Computed values

Ba4Zr3SnO12 in P4/mmm, No. 123
functional: MACE-MPA-0 (machine-learned potential)
remark: without LO-TO splitting
highest phonon wavenumber at q = 0 (without LO–TO splitting): 706 cm-1

InAl3N4 in Cm, No. 8, +1% strain applied along the [001] axis
functional: mBJ
effective mass of electrons: 0.30 m_e

NbWSe4 in P-6m2, No. 187
functional: GFN1-xTB (tight binding)
remark: without LO-TO splitting
highest phonon wavenumber at q = 0 (without LO–TO splitting): 296 cm-1

SrMgCuAs2 in P3m1, No. 156
functional: DFT-PBE
lowest optical phonon frequency at Γ (imaginary shown as negative): 86.21 cm-1